Calculated properties

Mg2Al2Te2S3 (P-3m1) by r2SCAN+rVV10 => atomic volume 24 Å³ per atom
hexagonal ErMgPd (P-62m, #189) by r2SCAN meta-GGA => atomic volume 21 Å³ per atom
rhombohedral CaZr4S8 (R-3m, #166) by r2SCAN+rVV10 => atomic volume 23 Å³ per atom
orthorhombic Mn3N4 (Pnma, #62) by r2SCAN meta-GGA => atomic volume 10 Å³ per atom
tetragonal Ba8Ta7ReO16N8 (P4mm, #99) by r2SCAN meta-GGA => atomic volume 14 Å³ per atom
orthorhombic Sr3Ga2N4 (Pnna, #52) by r2SCAN+rVV10 => atomic volume 16 Å³ per atom
tetragonal PtTiO4 (I41md, #109) by r2SCAN meta-GGA => atomic volume 11 Å³ per atom
monoclinic Cu2CdSiSe3S (Cm, #8) by r2SCAN+rVV10 => atomic volume 21 Å³ per atom